First-principles data

crystal & space group & case & method & remark & result \\
\hline
CuGaSn3O8 & Cm & - & DFT-HSE06 & - & density of states N(E) averaged over approximately E_F ± 0.4 eV 0.090 states/eV per atom \\
SnGe11 & Pm & neutral vacant Ge site (site 2 of 11), 24-atom supercell, Sn-rich conditions & DFT-PBEsol & doubtful: a label or description may not fit the structure that was computed & defect formation enthalpy ΔH_f 1.49 eV \\